Calculated properties

HSE06+BSE predicts that Lu1 O4 Ta1 (P2/c) (on the lattice of GaTaO4) (remark: doubtful) has a binding energy of the lowest direct exciton of 0.682 eV and a refractive index at 589 nm with excitons of 2.252. DFT (PBEsol) gives Mg2 O3 Sr1 (Immm) an elastic Debye temperature of 598.3 K. LAK predicts that Br2 Cl1 In1 Mg1 (P4/mmm) (+1% uniaxial strain along [110]) has a volume of 28.6 Å³ per atom. PET-OMAD-S (machine-learned potential) predicts that Cs1 K1 Mg1 Se2 (I-4m2) has a shear modulus (Hill average) of 4.27 GPa, a Young's modulus (Hill average) of 11.69 GPa, an elastic constant C11 of 27.93 GPa, an elastic constant C12 of 18.89 GPa, an elastic constant C13 of 7.09 GPa and an elastic constant C33 of 19.27 GPa. MACE-MPA-0 (machine-learned potential) predicts that Ba1 K1 P1 (F-43m) has a volume of 36.6 Å³ per atom. optB88-vdW gives C5 Ge2 Sn1 (R3m) (remark: doubtful: it includes the strain energy of another functional's geometry) a formation energy of 1.01 eV per atom. MACE-MPA-0 (machine-learned potential) predicts that beta-PbO2 (+0.75% uniaxial strain along [100]) has an energy relative to the unstrained cell of 0.147 meV/atom and a uniaxial stress, positive in tension of 0.418 GPa. r2SCAN+rVV10 predicts that Hf1 Se10 Sn4 (P-3m1) has a lowest optical phonon at the zone centre (negative if imaginary) of 12.03 cm⁻¹. hybrid DFT (HSE06) gives C5 Nb2 Si2 Zr1 (P3m1) a volume of 12.9 Å³ per atom. DFT (PBEsol) gives Sb1 Si1 Ti1 (P4/nmm) an elastic constant C33 of 230.2 GPa, an elastic constant C44 of 109.8 GPa, a Drude plasma energy (mean over directions) of 3.946 eV, a Drude plasma energy (in the basal plane) of 4.493 eV, a Drude plasma energy (along c) of 2.518 eV and a resistivity times mean free path, ρλ (mean over directions) of 16.18 10⁻¹⁶ Ω m². HSE12s predicts that In1 Sc2 Zn1 (Pmmm) has a transverse speed of sound in a polycrystal of 2.822 km/s and an elastic Debye temperature of 340.1 K. DFT (PBEsol) predicts that ilmenite NiTiO3 (+4.5% uniaxial strain along [1-100]) (remark: not the ground state) has a lowest optical phonon at the zone centre (negative if imaginary) of 186.3 cm⁻¹. rMS-RPBEl gives SrMg5As4 (P-3m1) a volume of 23.8 Å³ per atom. hybrid DFT (HSE06) predicts that Ge1 Pd1 Ta1 (P63mc) has a density of states within about 0.2 eV of the Fermi level of 0.306 states/eV per atom. hybrid DFT (HSE06) predicts that Ge1 Pt1 Si1 (Pmn21) has a volume of 16.6 Å³ per atom. rev-vdW-DF2 predicts that As1 Li1 S1 Se1 (Pm) has a volume of 20.8 Å³ per atom. DFT (r2SCAN) gives Cr1 Ir1 Ni1 Pt1 (Pmmm) a density of 15.60 g/cm³, a mean distance to the nearest neighbour of 2.626 Å, a lattice constant a of 3.628 Å, a lattice constant b of 3.798 Å, a lattice constant c of 3.848 Å and a mean distance from the Cr site to its 12 nearest neighbours of 2.658 Å. DFT (PBEsol) gives Ir1 Mo1 Pt1 W1 (Pmmm) a volume of 14.8 Å³ per atom. hybrid DFT (HSE06) gives TaNbPt2 (C2/m) a density of states within about 0.2 eV of the Fermi level of 0.631 states/eV per atom. DFT (LDA) gives Ga2 W1 (Cmcm) (on the lattice of WAl2) a density of states within about 0.2 eV of the Fermi level of 0.262 states/eV per atom. rVV10 predicts that Hf1 Mo2 Se2 Te4 (P-6m2) has a volume of 27.0 Å³ per atom. SevenNet-l3i5+D3(BJ) (machine-learned potential) predicts that Al1 Bi1 Cl1 S4 Sb1 (Cm) (on the lattice of BiSbAlS4Br) has a lowest optical phonon at the zone centre (negative if imaginary) of 34.72 cm⁻¹. DFT (r2SCAN) gives Al1 Ni3 Zn3 (R-3m) a resistivity from phonons at 300 K (in the basal plane) of 16.05 μΩ cm, a resistivity from phonons at 300 K (along c) of 14.42 μΩ cm, an electron-phonon coupling constant λ of 0.255 and an electrons' mean free path at 300 K of 9.457 nm. HSE06+D3(BJ) gives Hf2 S3 Se3 Sn1 (P3m1) (remark: doubtful: it includes the strain energy of another functional's geometry) a formation energy of -1.27 eV per atom.